Calculated properties

Compound & Space group & System & Method & Result \\
\hline
ZnHf$_2$C & R$\bar{3}$m, #166 & (11$\bar{2}$0) facet, 6.5 Å film & SG4 & density of states within about 0.2 eV of the Fermi energy 0.746 states/eV per atom \\
Rh$_3$Ta & R$\bar{3}$m, #166 & (0001) facet, 4.4 Å film & DFT (PBEsol) & work function φ 4.97 eV \\